Simulation summary

## bulk zinc blende (F-43m) AlN
r2SCAN+rVV10 results
remark: not checked against measurements
volume per cation: 20.75 Å³
energy relative to the bulk wurtzite (P63mc) phase: 47.6 meV per cation

## bulk cubic P-43m HfO2
r2SCAN+rVV10 results
remark: not checked against measurements
volume per cation: 32.45 Å³
energy relative to the bulk monoclinic (P21/c) phase: 152.1 meV per cation